DFT results

Q: What does r2SCAN+rVV10 give for Y3Te4 (space group I4/mmm)?
A: The CIELAB lightness L* is 60, the color coordinate a* is 3, the CIELAB b* (+ yellow, − blue) is 0.00 and the metric chroma C*_ab is 3.